DFT results

According to DFT-r2SCAN, RbPbSbCl$_6$ (P312, #149) (at 1.5 GPa) has a cell volume per atom of 32.2 Å^3/atom.

At the DFT-r2SCAN level, RbYSeTe (R3m) (remark: without LO-TO splitting) shows a highest Γ-point phonon frequency of 194 cm⁻¹.